Computed values

Task: estimate the PBEsol + Landauer transport result for Mn at the (10-11)[1-210] symmetric tilt grain boundary in hcp Ru (substituting for Ru, 7.6 solute atoms per nm²) (remark: the same calculation in r2SCAN missed its lab check on pure metals' clean boundaries; the functionals differ widely on the added resistance; what a magnetic solute adds depends strongly on the functional; the functionals differ on the solute's moment; may not be converged).
Answer: ΔγGB (specific resistance change from the clean GB) 0.069 fΩ m², resistance-area product 0.352 fΩ m², electron reflection coefficient R (mean) 36.3 % and specific Landauer conductance (per unit area) 1.030 ×10¹⁵ S/m²

Q: What does PBEsol + Landauer transport give for N at the Σ3 (112)[1-10] symmetric tilt grain boundary (coherent twin) in bcc Mo (interstitial, 8.22 solute atoms/nm²) (remark: the same calculation in r2SCAN missed its lab check on pure metals' clean boundaries)?
A: The ΔγGB (specific resistance change from the clean GB) is 0.41 fΩ m², the resistance-area product is 1.05 fΩ m², the electron reflection coefficient R (mean) is 56.6 % and the specific Landauer conductance (per unit area) is 0.5380 ×10¹⁵ S/m².